First-principles data

With r²SCAN+rVV10//rev-vdW-DF2, we obtain for the reaction Mo((CH3)3CN)2(N(CH3)2)2* → Mo(CH3C(CH2)(CH3)N)((CH3)3CN)(N(CH3)2)2* + H* on Mo(110) precovered with 9.1 NH per nm² (1.75 nm² cell) (remark: the same calculation in rev-vdW-DF2 missed its lab check on clean surfaces' barriers; the layer rearranges into a higher form than its reference, and a lower one may exist; getting through the layer probably has a higher barrier; it binds differently on the clean surface) an energy of the transition state less that on the clean surface, both relative to the gas of 3.23 eV.
Calculations on the reaction Ru(tmm)(CO)3* → Ru(CO)3* + tmm* on Ru(0001) precovered with 1.9 tmm per nm² (1.59 nm² cell, tmm: trimethylenemethane) with optB88-vdW//rev-vdW-DF2 (remark: the same calculation in rev-vdW-DF2 missed its lab check on clean surfaces' barriers; DFT didn't follow the whole path; the clean surface's value is doubtful; it binds differently on the clean surface) yield an energy of the transition state less that on the clean surface, both relative to the gas of 0.95 eV.